- MoNiP2 (P-3m1), neutral Ni-on-Mo antisite defect (Ni_Mo), 36-atom supercell, +0.8% in-plane biaxial strain, (0001)-oriented in the ordered crystal's frame: PBEsol density of states within about 0.4 eV of the Fermi level 0.347 states/eV per atom
- cubic BaCl2 (Fm-3m), (110) surface, 15.5 Å film: PBEsol ionization potential 6.18 eV
- ZnGeN2 (11-20) (P3m1), t_film = 9.5 Å: PBEsol ionization potential 5.11 eV
- W2Mo3S3Se7 (Cm), neutral S-on-Mo antisite defect (S_Mo) (next to 6 Se), 30-atom supercell, referenced to the pure elements: optB88-vdW (remark: doubtful: it includes the strain energy of another functional's geometry) defect formation energy 4.80 eV
- MnSe (10-10) (P63/mmc), t_film = 13.1 Å: PBEsol (remark: not the ground state) net moment 2.03 μB per atom
- BiSb3SeTe5 (Cm): PET-MAD-S 1.6+D3(BJ) (machine-learned potential) energy of formation -0.20 eV per atom
- Al5P2As3 (R3m), neutral As-on-P antisite (site 1 of 2), 40-atom cell, from the pure elements: SevenNet-0+D3(BJ) (machine-learned potential) defect formation energy 0.30 eV
- Nb2GeS (010) (Imm2), t_film = 3.5 Å: PBE density of states within about 0.2 eV of the Fermi level 0.822 states/eV per atom
- ZnWO4 (P2/c): r2SCAN energy of formation -2.15 eV per atom [experimental value: formation enthalpy -294.6 kcal/mol (sanmartinite, 298 K)]
- TiN, S substitutional on N (S_N), 1 of 16 replaced: MACE-MPA-0 (machine-learned potential) substitution energy 2.37 eV
- cuprite (Cu2O), (111) face, t_film = 7.3 Å: HSE03 calculated smallest direct gap 1.713 eV [experimental value: bulk Cu2O (cuprite, Pn-3m): band gap 2.1 eV]
- TaNb2V3N6 (P-6): PBEsol volume 10.3 Å³ per atom